Simulation summary

Crystal, Space group, Case, Theory, Remark, E_form [eV per atom], lab value
GaAl2As3, Cm, "ordered, space group Cm, 39% unlike pairs", PBE, -, -0.45, -
InGa4AsSb4, R3m, -, rVV10, doubtful: it includes the strain energy of another functional's geometry, -0.13, -
CsCl-type CaTl, -, -, RPBE, -, -0.40, "formation enthalpy = -163.2 kJ/mol, or -0.8457 eV/atom"
InTl4AlSb6, Cm, -, r²SCAN+rVV10, doubtful: it includes the strain energy of another functional's geometry, 0.04, -
wurtzite GaP, P63mc, -, WC, doubtful: it includes the strain energy of another functional's geometry, -0.40, "GaP (sphalerite, F-43m): formation enthalpy = -24.8 kcal/mol (298 K, from cell with red phosphorus, emf)"
As2P5Cl3, Cm, -, PET-OMat-S (machine-learned potential), doubtful: it includes the strain energy of another functional's geometry, -0.14, -
LaScAl2O6, P21/c, -, SevenNet-0+D3(BJ) (machine-learned potential), -, -3.21, -
WReS2Se2, R3m, -, MACE-MPA-0 (machine-learned potential), doubtful: it includes the strain energy of another functional's geometry, -0.42, -
Ni4Bi3Sb, P-3m1, "ordered, space group P-3m1, 25% unlike pairs", PBE, doubtful: it includes the strain energy of another functional's geometry, -0.07, -
WMoB, P3m1, -, PBEsol, -, -0.18, -
IrPtGeSi, Pmn21, -, PBE, -, -0.53, -
InGaAl2O6, Cm, -, PBEsol+D3(BJ), doubtful: it includes the strain energy of another functional's geometry, -2.34, -
PdPtSbCd, P3m1, -, revTPSS, doubtful: it includes the strain energy of another functional's geometry, -0.26, -
TiCrC2, R-3m, -, r2SCAN, doubtful: it includes the strain energy of another functional's geometry, -0.42, -
Zr3MoN4, P-6m2, -, PET-OMAD-S (machine-learned potential), -, -1.52, -
Ga4P3As, Cm, -, PW91, doubtful: it includes the strain energy of another functional's geometry, -0.40, -
Mo3SnS8, P-6m2, -, rVV10, doubtful: it includes the strain energy of another functional's geometry, -0.68, -
SnGeC4, P3m1, -, r2SCAN, -, 1.13, -
GaAl2PAs2, Imm2, -, TPSS, doubtful: it includes the strain energy of another functional's geometry, -0.47, -
Ca2HfZrO6, P4/mmm, -, PBEsol, -, -3.26, -
TiSiC2, P3m1, -, MACE-MPA-0 (machine-learned potential), -, -0.13, -
TaNbN2, P-6m2, -, PET-OMat-S (machine-learned potential), -, -1.17, -
Ga3PAs2, Imm2, -, SevenNet-0 (machine-learned potential), -, -0.38, -
SnTiMoTe6, Cm, -, r2SCAN, doubtful: it includes the strain energy of another functional's geometry, -0.35, -